{"compound": "unsupported 6-cation-layer (001) slab cleaved from ferroelectric o-ZrO2 (Pca21)", "system": "polar axis c, at -1.5% biaxial strain, bare, faces named by its polarization as cut", "method": "LDA on r2SCAN+rVV10 geometries", "remark": "not checked against measurements; the film left that phase as it relaxed, and what it became depends on the search", "excess energy per surface area (mean of both faces, relative to the equally strained crystal) [J/m²]": 1.835, "energy relative to the bulk monoclinic (P21/c) phase without strain [meV per cation]": 528.4, "vacuum level at the polarization's positive face minus that at its negative face [eV]": 0.00}
{"compound": "unsupported 4-cation-layer (101) slab cleaved from ferroelectric o-HfO2 (Pca21)", "system": "polar axis c, bare", "method": "LDA on r2SCAN+rVV10 geometries", "remark": "not checked against measurements; includes the effect of the field from its faces' net charge", "excess energy per surface area (mean of both faces, relative to the crystal) [J/m²]": 2.019, "energy relative to the bulk monoclinic (P21/c) phase [meV per cation]": 1195.3}